Compound, Symmetry, System, Theory, Remark, Result
tetragonal ZrNi5Si, P4/mmm, "Fe_Ni (12-fold site), 1 in every 20 substituted", HSE, -, density of electronic states g(E) within roughly 0.4 eV on either side of the Fermi level 0.141 states/eV per atom
tetragonal Co4Ga3Ge, P4/mmm, "(110) surface plane, 6.0 Å thick film", HSE, -, density of electronic states g(E) within roughly 0.2 eV on either side of the Fermi level 0.190 states/eV per atom; degree of spin polarisation around EF 2.90 %; maximum local spin moment 1.795 μB
In5Sn3, P4/mmm, -, HSE, -, formation energy per atom 0.1 eV atom⁻¹
trigonal Sc3RhGa3Si2, P31m, "La_Sc, 1 in every 9 substituted", HSE12, -, density of electronic states g(E) within roughly 0.4 eV on either side of the Fermi level 0.214 states/eV per atom
A15 V3Co, -, "Zn_V, 1 in every 24 substituted", r2SCAN+SOC, -, density of electronic states g(E) within roughly 0.4 eV on either side of the Fermi level 0.873 states/eV per atom
RbTbS2, R-3m, "neutral Rb vacancy, 28-atom cell, from the pure elements", MACE-MPA-0 (machine-learned potential), -, E_f 2.4 eV
Mo2GaC, R3m, -, N12, doubtful: it includes the strain energy of another functional's geometry, formation energy per atom -0.3 eV atom⁻¹
tetragonal LaIr2SnSb, P4/nmm, "(100) surface plane, 6.6 Å thick film", HISS+SOC, -, density of electronic states g(E) within roughly 0.2 eV on either side of the Fermi level 0.547 states/eV per atom
HfTiSSe3, -, sheet, HSEsol, -, ionization potential 5.9 eV
tetragonal RhPt5Pd4, P4/mmm, -, r2SCAN-L, -, calculated energy band gap 0.0 eV
tetragonal Sc3Zr, P4/mmm, "(110) surface plane, 6.8 Å thick film", r2SCAN+SOC, -, E_vac − EF 3.1 eV
monoclinic Rb4HCl2Br, P2/m, "neutral Va_Cl (site 1 of 2), 32-atom cell, chemical potentials of the pure elements", r²SCAN, -, E_f 4.8 eV
cubic TiAuCuIn, F-43m, "(110) surface plane, 9.0 Å thick film", r²SCAN, -, mean nearest-neighbour (NN) spacing 2.684 Å; vertical distance between the film's topmost and bottommost nuclei 7.630 Å; shortest interatomic distance 2.588 Å
CoCuSn4, -, "(11-20) slab, ~9 Å thick ({110} of the parent cubic lattice), outermost Sn replaced by Al", GGA-PBEsol, -, calculated energy band gap 0.0 eV
gamma-Nb4N3, -, "Mg_Nb (5-fold site), with 25% magnesium", r²SCAN, -, unit-cell parameter a 4.373 Å; unit-cell parameter c 8.589 Å; ⟨d⟩ from the doped site to its 5 NNs 2.189 Å; relative variation of the volume per atom -1.352 %
BaOsF6, R-3, "(11-20) surface, 7.5 Å film", r²SCAN, -, surface formation energy 0.3 J/m2
orthorhombic Hf2Ni2GaBi, Fdd2, "Se_Bi, 1 in every 4 substituted", r²SCAN, -, energy of substitution -0.4 eV
monoclinic GeSi7C2, Cm, -, r²SCAN, -, atomic volume 16 Å³/atom
monoclinic CrPd3Au2, P2/m, "Ag_Pd (next to 6 Au, 2 Cr and 4 Pd), 1 in every 12 substituted", PET-OMat-S (machine-learned potential), -, energy of substitution 0.2 eV
orthorhombic YSc6GaN8, Pmm2, "neutral Va_Sc (site 5 of 6), 32-atom cell, chemical potentials of the pure elements", r2SCAN+D3(BJ), doubtful: it includes the strain energy of another functional's geometry, E_f 10.2 eV
trigonal InAl5P2As4, P3m1, "neutral Va_P (site 2 of 2), 48-atom cell, chemical potentials of the pure elements", r²SCAN, -, E_f 4.4 eV
tetragonal RuCo2AlC, P4/mmm, "neutral Va_C, periodic cell with 30 atoms", GGA-PBEsol, -, density of electronic states g(E) within roughly 0.4 eV on either side of the Fermi level 0.875 states/eV per atom; total spin moment ms of the cell 0.000 μB; maximum local spin moment 0.000 μB
ZrF4, Ccce, "sheet, 1 layer", HSE06+D3, -, calculated minimum direct band gap 7.932 eV
tetragonal HfV2Ga4, I4/mmm, -, PBEsol+DMFT, -, maximum dynamically screened moment of a d shell in the paramagnetic state 0.234 μB; maximum equal-time d-shell moment 1.895 μB; quasiparticle mass enhancement factor m*/mb 1.249
monoclinic Nb14B13S, C2, -, GGA-PBEsol, -, density of electronic states g(E) within roughly 0.4 eV on either side of the Fermi level 0.317 states/eV per atom
monoclinic Y2Sc3InN6, Pm, "neutral Va_Y (site 1 of 2), periodic cell with 24 atoms", optB86b-vdW, "doubtful: the moment doesn't fit the electron count, so bands are partly filled on this k-mesh", calculated largest energy gap near the Fermi level 0.901 eV; calculated energy of the lowest unoccupied state relative to the highest occupied state 0.000 eV
cubic Sc2Rh6B, Fm-3m, "neutral B_i, periodic cell with 36 atoms", GGA-PBEsol, -, density of electronic states g(E) within roughly 0.4 eV on either side of the Fermi level 0.655 states/eV per atom
Y3Cu4Zn2, C2/m, "(110) surface, 7.8 Å film", HSE, -, density of electronic states g(E) within roughly 0.2 eV on either side of the Fermi level 0.658 states/eV per atom
tetragonal LaCuAlSi2, I-4m2, -, mBEEF, doubtful: it includes the strain energy of another functional's geometry, formation energy per atom -0.5 eV atom⁻¹
rhombohedral Sc2Co3Al, R-3m, "neutral B_i, periodic cell with 24 atoms", LDA, -, density of electronic states g(E) within roughly 0.4 eV on either side of the Fermi level 0.946 states/eV per atom
BaYMn4P4, P4/mmm, "neutral P vacancy (4-fold site), 40-atom cell, from the pure elements", MACE-MPA-0 (machine-learned potential), -, E_f 3.3 eV
Sr2Cu4GeAs3, P-4m2, "neutral As vacancy (5-fold site), 30-atom cell", HSE, -, density of electronic states g(E) within roughly 0.4 eV on either side of the Fermi level 0.258 states/eV per atom